Calculated properties

Formula & Symmetry & Case & Theory & Result & experiment \\
\hline
La3Co4B4N3 & I4/mmm & - & DFT-r2SCAN & shear modulus 84 GPa; elastic modulus 218 GPa & - \\
MgCuZn & No. 74 & (013) face & DFT-r2SCAN & surface energy 1.37 J m-2 & - \\
Ba5(BO3)3Cl & No. 20 & - & DFT-HSE06 & calculated Eg (direct) 5.46 eV; calculated E_gap with SO coupling 5.35 eV & - \\
ErPt2Si2 & No. 129 & (101) face & DFT-r2SCAN & WF 3.53 eV & - \\
Zn2TeSe & I-42d & - & the study of doping limits (r²SCAN, against HSE06's band edges) & depth of the n-type pinning level below the bottom of the conduction band 0.09 eV; p-type doping limit relative to the valence band maximum -0.44 eV & - \\
Ti3W13 & No. 38 & (010) face & DFT-r2SCAN & surface energy 3.22 J m-2 & - \\
Ag2HgSiSeS3 & Cm & (010) surface & the study of adsorption in HSE06 (starting from r²SCAN's structures) & HSE06 adsorption energy of CO -0.28 eV & - \\
TaAu2 & Immm & - & DFT-r2SCAN & heat of formation -0.06 eV per atom & - \\
Ca9Ge5 & No. 176 & - & DFT-r2SCAN & mean atomic volume 27.6 A^3/atom & - \\
Sc4SeS2 & No. 166 & - & DFT-r2SCAN & K0 86 GPa & - \\
MgZr2Cu & P4/mmm & (110) surface & the study of adsorption in HSE06+D4 (starting from r²SCAN's structures) & ΔE_ads of S (HSE06-D4) -3.84 eV & - \\
elemental ruthenium & - & - & DFT-r2SCAN & ρ 12.44 g/cm³; cohesive energy Ec 6.30 eV per atom; density of states at the Fermi energy 0.773 per eV per atom & density 12.3 g/cm³ (hcp, 293 K), cohesive energy 6.74 eV per atom (0 K) \\